With MACE-MPA-0 (machine-learned potential), we obtain for the (010) surface of WMo2 in Fmmm (9.0 Å film) an E$_{surf}$ of 2.92 J/m². With DFT-PBE, we obtain for neutral $\mathrm{Sn_{Hg}}$ in SnHgNP in #156 (36-atom supercell, elemental reference states) a ΔE$_f$ of -1.01 eV. With DFT-PBEsol, we obtain for the Ga$_3$PAsSb (11$\bar{2}$0) surface in #156 (8.2 Å thick film) (remark: doubtful: it includes the strain energy of another functional's geometry) an E$_{surf}$ of 0.61 J/m². With DFT-PBEsol, we obtain for TiHf$_2$C$_3$ in #164 a lowest q = 0 optical phonon frequency ν$_{opt}$ (minus sign if imaginary) of 124.5 1/cm. Calculations on magnesium aluminate spinel with rigid-ion Morse (force field) yield a max. Γ phonon freq. (computed cell) of 942.6 1/cm. With DFT-PBE, we obtain for the Zn$_2$CuMn (110) surface in #123 (3.8 Å thick film) a mean nearest-neighbour (NN) spacing of 2.598 Å, an extent of the slab's atomic coordinates along the surface normal of 1.951 Å and a shortest interatomic distance of 2.567 Å. Calculations on the (11-20) surface of Al2NP in R3m (3.4 Å film) with PBEsol+D3(BJ) yield a calculated minimum vertical band gap of 2.813 eV. Calculations on the (100) surface of ZrTiO4 in I-4m2 (7.8 Å film) with DFT-PBEsol yield an ionisation energy of 6.82 eV.